Computed values

crystal; symmetry; functional; remark; result
SrPd2Ga; R-3m, no. 166; DFT (PBEsol); -; "lowest zone-centre optic mode frequency (negative when imaginary) 77.57 cm⁻¹; basal-plane ρ_e-ph at 300 K 8.786 uOhm cm; c-axis ρ_e-ph at 300 K 41.26 uOhm cm; e-ph coupling constant 0.365; electron mean free path λ (300 K) 9.537 nm"
Pt4Sn; I4/m; DFT (LDA); -; calculated band gap 0.00 eV
ordered Sr0.5Ca0.5Br; R-3m, no. 166; PET-OMat-S (machine-learned potential); -; lowest zone-centre optic mode frequency (negative when imaginary) 31.09 cm⁻¹
MgZn5GeO8; Immm, no. 71; DFT (LDA); -; volume per atom 9.9 Å³ per atom
Au2AgIn; I-4m2, no. 119; hybrid DFT (HSE06); doubtful: it includes the strain energy of another functional's geometry; formation energy -0.16 eV/atom
In3Al2N3As2; R3m, no. 160; r2SCAN-L; doubtful; average DOS within approximately ±0.2 eV of the Fermi level 0.099 states/eV per atom
Ti3VCN3; R3m; DFT (PBEsol); -; ρ(300 K) 42.5 uOhm cm
Hg3STe2; P3m1; AM05+SOC; -; calculated band gap 0.00 eV